Calculated properties

We ran r2SCAN+rVV10 on CsCl-type HoHg(110) on top of tetragonal rubidium tetrafluoroaluminate (100), coincidence cell 4 (remark: this method failed a lab check: work of separation) and found that its interfacial work of separation is 0.706 J m-2.

We ran r2SCAN+rVV10 on rhombohedral MgAl<sub>2</sub>Se<sub>4</sub>(0001) on top of cubic gallium arsenide (111)A, coincidence cell 2 and found that its interfacial work of separation is 0.341 J m-2, its smallest cross-interface atomic separation is 3.10 Å and its dipole potential step across the interface is -0.580 eV.

When amorphous Zr0.7Si0.3O2 on GaN is calculated with r2SCAN with hybrid band edges (remark: a learned potential made the glass), the VBO (barrier for holes) is 1.11 eV.

When a rhodium gate on a-HfO<sub>2</sub> is calculated with r²SCAN (remark: a learned potential made the glass), the workfunction of the detached gate metal is 4.76 eV and the unrelaxed interfacial separation energy per unit area is 1.80 J m-2.

We ran r2SCAN+rVV10 on tetragonal Rb<sub>2</sub>HgO<sub>2</sub>(110) on top of cubic calcium fluoride (110) and found that its interfacial work of separation is 0.819 J m-2, its smallest cross-interface atomic separation is 2.36 Å and its dipole potential step across the interface is -0.493 eV.

We ran r2SCAN+rVV10 on α-Al(111) on top of hexagonal BaAgSb(0001) and found that its smallest cross-interface atomic separation is 3.35 Å and its dipole potential step across the interface is 2.54 eV.

When β-Ta<sub>2</sub>N(0001) on top of cubic MgAu(110), coincidence cell 3 is calculated with r2SCAN+rVV10, the interfacial work of separation is 3.23 J m-2, the smallest cross-interface atomic separation is 2.67 Å and the work function of Ta<sub>2</sub>N minus that of MgAu is 0.767 eV.

When a γ-Sr<sub>2</sub>GeSe<sub>4</sub>(010)/tetragonal copper gallium sulfide (110) stack, coincidence cell 2 is calculated with r2SCAN+rVV10 with HSE06 band edges, the E<sub>v</sub>(Sr<sub>2</sub>GeSe<sub>4</sub>) - E<sub>v</sub>(CuGaS<sub>2</sub>) is -0.544 eV and the E<sub>c</sub>(Sr<sub>2</sub>GeSe<sub>4</sub>) - E<sub>c</sub>(CuGaS<sub>2</sub>) is -0.0948 eV.

When hexagonal PtSb(10-11) on top of cubic MgSe<sub>2</sub>(100) is calculated with r2SCAN+rVV10, the smallest cross-interface atomic separation is 2.48 Å and the dipole potential step across the interface is 0.0705 eV.

We ran r2SCAN+rVV10 on cubic germanium(100) on top of rhombohedral KLaTe<sub>2</sub>(01-12) and found that its interfacial work of separation is 1.01 J m-2, its smallest cross-interface atomic separation is 2.62 Å and its dipole potential step across the interface is -0.0517 eV.

We ran r2SCAN+rVV10 on Fm-3m ScB12(100) on I4/mmm BaO2(001) and found that its smallest cross-interface atomic separation is 1.37 Å and its dipole potential step across the interface is 2.88 eV.

When In0.25Ga0.75As0.1875P0.8125/GaAs0.5P0.5 on GaAs0.1875P0.8125(110) is calculated with HSE06+SOC, the E<sub>c</sub>(GaAs<sub>0.5</sub>P<sub>0.5</sub>) - E<sub>c</sub>(In<sub>0.25</sub>Ga<sub>0.75</sub>As<sub>0.1875</sub>P<sub>0.8125</sub>) is 0.200 eV, the E<sub>v</sub>(In<sub>0.25</sub>Ga<sub>0.75</sub>As<sub>0.1875</sub>P<sub>0.8125</sub>) - E<sub>v</sub>(GaAs<sub>0.5</sub>P<sub>0.5</sub>) is -0.0829 eV, the calculated E<sub>g</sub>(In<sub>0.25</sub>Ga<sub>0.75</sub>As<sub>0.1875</sub>P<sub>0.8125</sub>) is 1.73 eV and the calculated E<sub>g</sub>(GaAs<sub>0.5</sub>P<sub>0.5</sub>) is 1.84 eV.

We ran r2SCAN+rVV10 on MAX-phase V<sub>2</sub>GaC(0001) on top of oP<sub>10</sub>-CrB<sub>4</sub>(001) and found that its interfacial work of separation is 4.94 J m-2, its smallest cross-interface atomic separation is 2.12 Å and its work function of V<sub>2</sub>GaC minus that of CrB<sub>4</sub> is -0.0272 eV.

When tetragonal thorium oxytelluride (001) on top of cubic gallium arsenide (110), coincidence cell 2 is calculated with r2SCAN+rVV10, the interfacial work of separation is 0.214 J m-2, the smallest cross-interface atomic separation is 3.71 Å and the dipole potential step across the interface is 0.0373 eV.

When a silicon carbide (111)B [F-43m]/cuprite cuprous oxide (111) stack, coincidence cell 2 is calculated with r2SCAN+rVV10 with HSE06 band edges, the E<sub>v</sub>(SiC) - E<sub>v</sub>(Cu<sub>2</sub>O) is 0.174 eV and the E<sub>c</sub>(SiC) - E<sub>c</sub>(Cu<sub>2</sub>O) is 0.445 eV.

We ran r2SCAN+rVV10 with HSE06 band edges on P-4m2 AlGaAs2(100) [zincblende (110)] on P21/c SrNb2O6(010), fit 2 and found that its E<sub>v</sub>(AlGaAs<sub>2</sub>) - E<sub>v</sub>(SrNb<sub>2</sub>O<sub>6</sub>) is 3.74 eV and its E<sub>c</sub>(AlGaAs<sub>2</sub>) - E<sub>c</sub>(SrNb<sub>2</sub>O<sub>6</sub>) is 0.976 eV.